Simulation summary

We ran RPBE//rev-vdW-DF2 on the reaction H₂O* + Cl* → HCl* + OH* on Ru(0001) precovered with 5.9 Cl per nm² (1.02 nm² surface supercell) (remark: the clean surface's value is doubtful) and found that its ΔETS relative to the clean surface (gas-phase reference for both) is 0.25 eV.
We ran RPBE//rev-vdW-DF2 on the reaction Rh(EtCp)(chd)* → Rh(cyclo[CH2CHCHCHCHCH])(EtCp)* + H* on Rh(111) precovered with 5.7 NH per nm² (1.57 nm² cell, chd: 1,3-cyclohexadiene) (remark: it binds differently on the clean surface) and found that its ΔETS relative to the clean surface (gas-phase reference for both) is 0.75 eV.